Compound; Space group; Case; Method; Theoretical electronic band gap [eV]
monoclinic CdSSe2TeZn3; Cm, no. 8; -; HSE; 1.20
tetragonal Cu3RuTi4; P4mm, no. 99; -; LAK; 0.00
orthorhombic Na2S2Se2SiZn; Fmm2, no. 42; under biaxial strain of +1.2% in the (010) plane; GLLB-SC; 2.69
monoclinic GaInSTe2; Cc, no. 9; under biaxial strain of -1% in the (001) plane; LDA; 1.01